DFT results

r²SCAN gives LaCeAs [I4/mmm] a largest site-resolved magnetic moment of 0.91 Bohr magnetons and a modulus of the electron spin polarization P(E_F) of 14 %.